Calculated properties

Formula  Space group  System  Functional  Result
Cs2KZrOH5  I4mm  -  r²SCAN  formation energy -0.78 eV atom⁻¹
ZnCd3SSe2Te  Cm  uniaxial [010] strain of +3%  r²SCAN  cell volume per atom 27.9 A^3/atom